Simulation summary

ScMg2Au2Zn2 (R-3m) by DFT (r2SCAN) -> L* (CIELAB colour) 76, CIE 1976 a* coordinate 4, CIE 1976 b* coordinate 4, chroma in the CIE L*a*b* colour space 6
Ra2Cr2Ti4O13 (C2/m) by r2SCAN+U -> shortest Ti–O bond length 1.77 Å, shortest Cr–O bond length 1.95 Å, shortest Ra–O bond length 2.74 Å
Cs3PaPu3Se8 (R-3m) by r2SCAN+rVV10 -> n-type DOS effective mass 16 m_e, electron effective density of states (Nc) at room temperature 1.6e+21 cm^-3, E(next same-spin CB) − E(lowest CB) 0.01 eV, absolute energy difference between the majority- and minority-spin conduction band edges 0.78 eV, valence-band density-of-states effective mass 7.9 m_e, VB effective density of states at room temperature 5.5e+20 cm^-3
LiScSe2 (R-3m) by DFT (r2SCAN) -> cell volume per atom 20.6 A^3/atom
Ca2Rh2Cu (Immm) by DFT (r2SCAN) -> Rh 4d orbital occupancy per atom 8.7, band center ε_4d − E_F of occupied Rh states -2.24 eV, Cu 3d orbital occupancy per atom 9.8, band center ε_3d − E_F of occupied Cu states -2.83 eV
MnRh5Pt2 (I4/mmm) by DFT (r2SCAN) -> EFG tensor eigenvalue V_zz for Mn 0.77 ×10²¹ V/m², η_Q(Mn) 0.84, magnitude of e²qQ/h at the Mn site 6.11 MHz, highest Mn NQR frequency 1.66 MHz
La4Cu2O (I4/mmm) by DFT (r2SCAN) -> bare intraband plasma frequency ħω_p 3.13 eV, minimum unscreened ħω_p over polarizations 1.55 eV, ħω of the lowest plasmon 8.03 eV, plasmonic quality factor −ε_1/ε_2 at 633 nm 0.18, solar absorptance α_s (opaque) 44 %, light transmittance τ_v of a 10 nm layer 29 %
VMnP (P-62m) by DFT (r2SCAN) -> bare intraband plasma frequency ħω_p 2.20 eV, ħω of the lowest plasmon 22.27 eV, plasmonic quality factor −ε_1/ε_2 at 633 nm 0.09, solar absorptance α_s (opaque) 40 %, light transmittance τ_v of a 10 nm layer 20 %, average interband ε₂ between 800 and 2500 nm 49
Fe2CoZnC (C2/m) by DFT (r2SCAN) -> worst-axis ρ_0λ 54.6 ×10⁻¹⁶ Ω m²
BiHfIrO6 (P-31c) by DFT (r2SCAN) -> density of states at the Fermi energy including spin-orbit interaction 0.21 per eV per atom
Mg3MnTe4 (P-4m2) by r2SCAN+rVV10 -> EFG tensor eigenvalue V_zz for Mn 0.54 ×10²¹ V/m², η_Q(Mn) 0.00, magnitude of e²qQ/h at the Mn site 4.29 MHz, highest Mn NQR frequency 1.29 MHz
C16H13ClO3 (P-1) by r2SCAN+rVV10 shifted to the HSE06 gap -> static refractive index n(0) 1.79, ion-clamped dielectric constant 3.20, refractive index at 589 nm 1.85, static electronic birefringence 0.316, optical anisotropy Δn (589 nm) 0.352, Abbe coefficient 15
RbYMnSe3 (Cmcm) by hybrid DFT (HSE06) -> theoretical VBM–CBM gap 2.95 eV
Y2NiAl4Si2 (I4/mmm) by DFT (r2SCAN) -> cell volume per atom 17.9 A^3/atom
3R-LaCuO2 by DFT (r2SCAN) -> elastic constant C11 162 GPa, elastic constant C12 69.6 GPa, elastic constant C13 78.3 GPa, elastic constant C33 204 GPa, elastic constant C44 11.3 GPa, elastic constant C14 -3.0 GPa
C19H12CoN4O4 (Cc) by r2SCAN+rVV10 -> shortest N–H bond length 1.03 Å, shortest C–H bond length 1.08 Å, shortest C–O bond length 1.25 Å, shortest C–N bond length 1.33 Å, C–C nearest-neighbor distance 1.38 Å, shortest Co–O bond length 2.03 Å
Nb4C2AsP (P-6m2) by DFT (r2SCAN) -> As 4p orbital occupancy per atom 3.6, band center ε_4p − E_F of occupied As states -4.09 eV, P 3p orbital occupancy per atom 3.6, band center ε_3p − E_F of occupied P states -4.24 eV
AgCuV2O6 (C2/c) by r2SCAN shifted to the HSE06 gap -> static refractive index n(0) 2.48, ion-clamped dielectric constant 6.13, refractive index at 589 nm 3.15, static electronic birefringence 0.414, optical anisotropy Δn (589 nm) 0.913, E_onset (direct absorption, α = 1/μm) 2.05 eV
CrNbO4 (Pbcn) by r2SCAN+U -> EFG tensor eigenvalue V_zz for Cr 1.74 ×10²¹ V/m², η_Q(Cr) 0.92, magnitude of e²qQ/h at the Cr site 6.30 MHz, highest Cr NQR frequency 3.57 MHz, EFG tensor eigenvalue V_zz for Nb 11.6 ×10²¹ V/m², η_Q(Nb) 0.31
K3TeF (Pm-3m) by r2SCAN+rVV10 -> F 2p orbital occupancy per atom 5.8, F 2p-band center vs. VBM (occupied states) -4.18 eV
Li4RaP2 (R-3m) by DFT (r2SCAN) -> cell volume per atom 20.0 A^3/atom
BiNiPtO6 (P4_2nm) by r2SCAN+U -> ΔE_f -0.90 eV/atom
ScHfZr4Si4 (P4/m) by DFT (r2SCAN) -> worst-axis ρ_0λ 25.5 ×10⁻¹⁶ Ω m², current spin polarisation P 21 %
CrTiAsO6 (P-31c) by r2SCAN+U -> Cr 3d orbital occupancy per atom 4.0, Cr 3d-band center vs. VBM (occupied states) -2.28 eV, Ti 3d orbital occupancy per atom 1.8, Ti 3d-band center vs. VBM (occupied states) -3.72 eV, As 4s orbital occupancy per atom 0.6, As 4s-band center vs. VBM (occupied states) -9.80 eV
LaScFe2Ge2C (Cm) by DFT (r2SCAN) -> shortest Fe–C bond length 1.82 Å, shortest Fe–Ge bond length 2.36 Å, shortest Sc–C bond length 2.47 Å, shortest La–C bond length 2.76 Å
CsMgZn3P3 (Pmm2) by r2SCAN shifted to the HSE06 gap -> theoretical optical absorption onset relative to E_g 1.02 eV, E_onset (direct absorption, α = 10/μm) 3.16 eV, α_dir(589 nm) 0.59 per μm, photovoltaic efficiency limit of a 0.5 μm film from direct optical transitions 14.5 %
BaYAgO3 (P2_1/m) by DFT (r2SCAN) -> EFG tensor eigenvalue V_zz for Ag -21.4 ×10²¹ V/m², η_Q(Ag) 0.05, EFG tensor eigenvalue V_zz for Ba -25.8 ×10²¹ V/m², η_Q(Ba) 0.77, magnitude of e²qQ/h at the Ba site 147 MHz, highest Ba NQR frequency 80.5 MHz
AcAs2O6Cl (C2/c) by DFT (r2SCAN) -> EFG tensor eigenvalue V_zz for Cl -3.16 ×10²¹ V/m², η_Q(Cl) 0.32, magnitude of e²qQ/h at the Cl site 6.25 MHz, highest Cl NQR frequency 3.18 MHz
Pt4AuP (C2/c) by DFT (r2SCAN) -> ΔE_f -0.18 eV/atom
C12H6O2Br4 (C2) by r2SCAN+rVV10 -> ΔE_f -0.10 eV/atom
LuAlO3 (R-3c) by hybrid DFT (HSE06) -> theoretical minimum direct band gap 6.97 eV, theoretical electronic band gap E_g with SOC included 6.94 eV
CoTe6O13 (P-1) by r2SCAN+U -> Néel temperature 9.0 K, mean-field critical temperature 13 K, Curie–Weiss θ -13 K, magnon bandwidth 2.3 meV, spin-wave velocity v_sw (maximum) 1.6 km/s, lowest spin-wave speed c_min 0.94 km/s